With DFT (PBEsol), we obtain for Li<sub>2</sub>HgSnSeTe<sub>3</sub> (Cm) (under uniaxial strain of +2.4% in the [010] direction, other dimensions fixed) a ΔE vs. the undeformed cell of 2.945 meV atom⁻¹ and a uniaxial stress (tension positive) of 1.284 GPa.
With MACE-MPA-0 (machine-learned potential), we obtain for trigonal RbScGeCl₆ (P312, no. 149) ((101̄0) in-plane biaxial strain of -0.75%) a ΔE vs. the undeformed cell of 0.196 meV atom⁻¹ and an avg. in-plane stress (+ = tension) of -0.128 GPa.
Calculations on Ga<sub>2</sub>AlN<sub>3</sub> (I-4m2) ((110) plane strained biaxially by -1.5%) with r2SCAN meta-GGA yield a ΔE vs. the undeformed cell of 4.745 meV atom⁻¹ and an avg. in-plane stress (+ = tension) of -4.472 GPa.
Calculations on Ba<sub>2</sub>LaNbO<sub>6</sub> (R-3) ((0001) plane strained biaxially by +0.8%) with MACE-MPA-0 (machine-learned potential) yield a ΔE vs. the undeformed cell of 1.356 meV atom⁻¹ and an avg. in-plane stress (+ = tension) of 1.631 GPa.
With r2SCAN+rVV10, we obtain for CdZn4O5 (R3m) (+2% biaxial strain in the (0001) plane) a ΔE vs. the undeformed cell of 6.280 meV atom⁻¹ and an avg. in-plane stress (+ = tension) of 3.978 GPa.
Calculations on MgAlIn<sub>2</sub> (I-4m2) ((001) plane strained biaxially by +1.5%) with MACE-MPA-0 (machine-learned potential) yield a ΔE vs. the undeformed cell of 1.425 meV atom⁻¹ and an avg. in-plane stress (+ = tension) of 0.656 GPa.
With MACE-MPA-0 (machine-learned potential), we obtain for WPtCu (P4/nmm) (+2% equibiaxial strain in (110), other strain components zero) a ΔE vs. the undeformed cell of 14.71 meV atom⁻¹ and an avg. in-plane stress (+ = tension) of 7.634 GPa.
With PET-OMat-S (machine-learned potential), we obtain for InGa3P2Sb2 (P3m1) (+3% biaxial strain in the (0001) plane) a ΔE vs. the undeformed cell of 17.01 meV atom⁻¹ and an avg. in-plane stress (+ = tension) of 3.232 GPa.
With PET-OMAD-S+D3(BJ) (machine-learned potential), we obtain for Hf<sub>2</sub>TiS<sub>5</sub>Se (Cm) (uniaxial strain ε = +1.5% along [100]) a ΔE vs. the undeformed cell of 0.720 meV atom⁻¹ and a uniaxial stress (tension positive) of 0.758 GPa.
Calculations on InAl<sub>2</sub>GaBAs<sub>5</sub> (Cm) ((001) plane strained biaxially by +2%) with r2SCAN meta-GGA yield a ΔE vs. the undeformed cell of 7.164 meV atom⁻¹ and an avg. in-plane stress (+ = tension) of 2.567 GPa.
Calculations on MgZnO<sub>2</sub> (I4<sub>1</sub>/amd) ((001) plane strained biaxially by -1.5%) with rigid-ion Morse (force field) yield a ΔE vs. the undeformed cell of 4.717 meV atom⁻¹ and an avg. in-plane stress (+ = tension) of -5.649 GPa.
With r2SCAN meta-GGA, we obtain for CsK<sub>3</sub>AuCl<sub>3</sub> (Pm-3m) ((111) plane strained biaxially by -1.5%) a ΔE vs. the undeformed cell of 1.005 meV atom⁻¹ and an avg. in-plane stress (+ = tension) of -0.298 GPa.
Calculations on thortveitite-type scandium disilicate (+3% equibiaxial strain in (100), other strain components zero) with DFT-LDA yield a ΔE vs. the undeformed cell of 21.73 meV atom⁻¹ and an avg. in-plane stress (+ = tension) of 10.31 GPa.
With PET-OMat-S (machine-learned potential), we obtain for ZnIn<sub>2</sub>Se<sub>4</sub> (zinc indium selenide) (P-42m) ((001) plane strained biaxially by -2%) a ΔE vs. the undeformed cell of 3.293 meV atom⁻¹ and an avg. in-plane stress (+ = tension) of -0.953 GPa.
With PET-OMat-S (machine-learned potential), we obtain for Mg<sub>6</sub>SeTe<sub>5</sub> (R3) (+3% equibiaxial strain in (10-10), other strain components zero) a ΔE vs. the undeformed cell of 14.32 meV atom⁻¹ and an avg. in-plane stress (+ = tension) of 2.147 GPa.
Calculations on Cs2KNaOI2 (Immm) (+2.4% biaxial strain in the (001) plane) with r2SCAN meta-GGA yield a ΔE vs. the undeformed cell of 5.263 meV atom⁻¹ and an avg. in-plane stress (+ = tension) of 0.868 GPa.
Calculations on monoclinic KRbIn₂As₂O (Cm) (sheared by +1.5% between the [010] and [100] axes) with PET-MAD-S 1.6 (machine-learned potential) yield a ΔE vs. the undeformed cell of 0.362 meV atom⁻¹ and a τ<sub>shear</sub> of 0.286 GPa.
Calculations on Sc<sub>2</sub>AlF<sub>9</sub> (P-3m1) ((0001) plane strained biaxially by -1.6%) with PET-MAD-S 1.6 (machine-learned potential) yield a ΔE vs. the undeformed cell of 2.641 meV atom⁻¹ and an avg. in-plane stress (+ = tension) of -1.824 GPa.
Calculations on GaAl<sub>2</sub>P<sub>3</sub> (I-4m2) (uniaxial strain ε = -1.2% along [001]) with GFN1-xTB (tight binding) yield a ΔE vs. the undeformed cell of 0.638 meV atom⁻¹ and a uniaxial stress (tension positive) of -0.777 GPa.
With SevenNet-0 (machine-learned potential), we obtain for SnGe6Si (I-4) (+1% biaxial strain in the (001) plane) a ΔE vs. the undeformed cell of 0.817 meV atom⁻¹ and an avg. in-plane stress (+ = tension) of 0.534 GPa.
With r2SCAN meta-GGA, we obtain for zincblende beryllium selenide (F-43m) ((110) plane strained biaxially by +1.6%) a ΔE vs. the undeformed cell of 4.847 meV atom⁻¹ and an avg. in-plane stress (+ = tension) of 2.818 GPa.
Calculations on Nb5Cr (Cmmm) (-3.6% biaxial strain in the (010) plane, other dimensions held) with r2SCAN meta-GGA yield a ΔE vs. the undeformed cell of 55.95 meV atom⁻¹ and an avg. in-plane stress (+ = tension) of -15.67 GPa.
With DFT (PBEsol), we obtain for Sc<sub>2</sub>PbTiO<sub>6</sub> (R3) ((0001) plane strained biaxially by +1.2%) a ΔE vs. the undeformed cell of 3.404 meV atom⁻¹ and an avg. in-plane stress (+ = tension) of 3.683 GPa.
Calculations on karelianite (vanadium sesquioxide) (-3.6% equibiaxial strain in (10-10), other strain components zero) with DFT (PBEsol) (remark: doubtful) yield a ΔE vs. the undeformed cell of 49.37 meV atom⁻¹ and an avg. in-plane stress (+ = tension) of -24.90 GPa.